Computed values

| crystal | symmetry | case | method | remark | dissolution energy of Cr with elemental bulk Cr and Ta as reference states [eV] |
|---|---|---|---|---|---|
| tetragonal Ta$_4$N$_5$ | I4/m | substitutional Cr on the Ta site ($\mathrm{Cr_{Ta}}$) | PBEsol on r2SCAN geometries | not checked against measurements | 2.08 |